triclinic Cl1 F3 Pt2 S2 (P1, #1)
functional: vdW-DF3-opt1
formation energy: -0.95 eV/atom